Computed values

Crystal; Symmetry; Theory; Remark; ΔHf [eV per atom]
Ag₃LuBa₂O₆; P4/mmm; PW91; doubtful: it includes the strain energy of another functional's geometry; -1.65